First-principles data

1. GdTbAg₂S₄ (gadolinium terbium silver sulfide) in Cmm2: r2SCAN (remark: 4f levels left out) calculated band gap 1.6 eV
2. BaSrInSn in Amm2: r2SCAN field gradient Vzz (Ba) 3.79 ×10²¹ V/m², field gradient's asymmetry (Ba) 0.53, quadrupole coupling size (Ba) 21.6 MHz, highest NQR line (Ba) 11.3 MHz, field gradient Vzz (Sr) 1.40 ×10²¹ V/m², field gradient's asymmetry (Sr) 0.78